Simulation summary

Within r2SCAN, the (110) surface of Gd2Ge2O7 (C2/m) (5.5 Å film) (remark: doubtful: it includes the strain energy of another functional's geometry) is found to have a surface energy of 1.1 J/m2.

the Fe₃RhCo₂ (110) surface (P4/mmm) (6.0 Å film) was studied in HISS, where its theoretical band gap equals 0.0 eV.

Br substituting for Se (site 4 of 4) in ZrSnSe4 (Cmc21) (1 in 24) was studied in LDA, where its theoretical widest gap near the Fermi level equals 0.281 eV and its theoretical gap between filled and empty levels equals 0.000 eV.

Within r2SCAN, a (101) surface slab of La₃Ti₂N₆ (about 8 Å thick (on the ordered crystal's own axes), with Cr for the outermost Ti) is found to have an ionization energy of 3.7 eV.

Within SG4, AuAg₂GeSe₄ (I-4) is found to have a density of states within about 0.4 eV of the Fermi level of 0.502 states/eV per atom.

Within r2SCAN, Sn substituting for Si in ZnSiO3 (Ibam) (1 in 8) (remark: doubtful: the cell isn't fully relaxed) is found to have a substitution energy of 5.0 eV.

the Y₃ScC₂Se₂ (11-20) surface (P3m1) (9.1 Å film) was studied in r2SCAN+D3(BJ)-ATM, where its ionization energy equals 3.9 eV.

LiHg2GaTe4 (I-42m) was studied in PBEsol+D3(BJ), where its shear modulus (Hill average) equals 12.84 GPa, its Young's modulus (Hill average) equals 34.87 GPa, its elastic constant C11 equals 49.94 GPa, its elastic constant C12 equals 33.33 GPa, its elastic constant C13 equals 37.45 GPa and its elastic constant C33 equals 54.05 GPa.

Within r2SCAN, a (001) surface slab of TiTa₂Ge₆ (about 14 Å thick ({0001} on the underlying hexagonal axes), with Zr for the outermost Ta) is found to have a density of states within about 0.2 eV of the Fermi level of 0.433 states/eV per atom.

Ca2SnS3O (Pmc21) was studied in HSE06, where its volume equals 20 Å³/atom.

the SrCrMn₂F₈ (010) surface (Cmmm) (11.1 Å film) was studied in PBEsol+DMFT (remark: not the ground state), where its largest lasting moment of a d shell in the paramagnet equals 4.926 μB and its largest instantaneous moment of a d shell equals 4.933 μB.

the Sr₂OTe (110) surface (Cmcm) (8.1 Å film) was studied in PBEsol, where its electron affinity equals 2.1 eV.

A Se atom occupying a Cd lattice site in CdO (Fm-3m) (1 in 16) was studied in r2SCAN+rVV10, where its density of states within about 0.4 eV of the Fermi level equals 0.066 states/eV per atom.

A N atom occupying a C lattice site in Sc₈C₃Se₃O (R-3m) (1 in 6) was studied in r2SCAN+SOC (remark: doubtful: it includes the strain energy of another functional's geometry), where its substitution energy equals -2.0 eV.

the CoSn₂ (101) surface (I4/mcm) (4.1 Å film) was studied in PBEsol, where its mean distance to the nearest neighbour equals 2.602 Å, its distance between the film's outermost nuclei equals 2.780 Å and its shortest distance between two atoms equals 2.600 Å.

Within r2SCAN+SOC, the Sc₃Pt₃CuGe₂ (10-10) surface (P-62m) (22.7 Å film) (remark: doubtful: it includes the strain energy of another functional's geometry) is found to have a surface energy of 1.8 J/m2.